First-principles data

| crystal | symmetry | system | functional | remark | result |
|---|---|---|---|---|---|
| Ti₂AlC MAX phase | #194 | - | PBEsol+DMFT | - | maximum dynamically screened moment of a d shell in the paramagnetic state 0.025 μB; maximum short-time (τ = 0) d-shell moment 1.553 μB |
| Ti₃VC₂P₂ | #156 | - | PBEsol+DMFT | - | maximum dynamically screened moment of a d shell in the paramagnetic state 0.196 μB; maximum short-time (τ = 0) d-shell moment 1.787 μB |
| CoNiAs | P-62m | neutral Ni-on-As antisite (next to 3 Co and 6 Ni), 27-atom cell | PBEsol+DMFT | - | maximum dynamically screened moment of a d shell in the paramagnetic state 0.772 μB; maximum short-time (τ = 0) d-shell moment 1.557 μB |
| MoP2 | Cmc21 | As substituting for P (5-fold site), 12.5% As | PBEsol+DMFT | - | maximum dynamically screened moment of a d shell in the paramagnetic state 0.061 μB; maximum short-time (τ = 0) d-shell moment 1.711 μB |
| Li4MgCdCo2N4 | Pm | - | PBEsol+DMFT | not the ground state | maximum dynamically screened moment of a d shell in the paramagnetic state 2.801 μB; maximum short-time (τ = 0) d-shell moment 2.840 μB |
| V₄InC₂As | #187 | - | PBEsol+DMFT | - | maximum dynamically screened moment of a d shell in the paramagnetic state 0.193 μB; maximum short-time (τ = 0) d-shell moment 1.813 μB |
| Co₅Pt₄ | - | (110)-oriented film, roughly 11 Å in thickness, a {100} face of the cubic parent, outermost cobalt substituted with iron | PBEsol+DMFT | - | maximum dynamically screened moment of a d shell in the paramagnetic state 2.776 μB; maximum short-time (τ = 0) d-shell moment 2.946 μB |
| Li2MnTeO6 | C2 | neutral H interstitial, 30-atom cell | PBEsol+DMFT | - | maximum dynamically screened moment of a d shell in the paramagnetic state 3.882 μB; maximum short-time (τ = 0) d-shell moment 3.974 μB |
| CaMn₂Bi₂ | #164 | Mn-site Ga, on 1 of 12 sublattice sites | PBEsol+DMFT | - | maximum dynamically screened moment of a d shell in the paramagnetic state 4.763 μB; maximum short-time (τ = 0) d-shell moment 4.789 μB |
| CoPt₃Ni₄ | #123 | - | PBEsol+DMFT | - | maximum dynamically screened moment of a d shell in the paramagnetic state 1.501 μB; maximum short-time (τ = 0) d-shell moment 1.842 μB |
| Ti2FeIr | Fm-3m | - | PBEsol+DMFT | - | maximum dynamically screened moment of a d shell in the paramagnetic state 0.885 μB; maximum short-time (τ = 0) d-shell moment 1.869 μB; quasiparticle mass renormalization 2.041 |
| Mg2Ru2Sn | - | (100) film, about 10 Å thick (on the ordered crystal's own axes), with Cd for the outermost Mg | PBEsol+DMFT | - | maximum dynamically screened moment of a d shell in the paramagnetic state 0.507 μB; maximum short-time (τ = 0) d-shell moment 1.521 μB; quasiparticle mass renormalization 1.416 |